DFT results

Within DFT (r2SCAN), Cu12SnVAs2S16 (space group I-42m) is found to have a net magnetization of 0.0 Bohr magnetons per atom.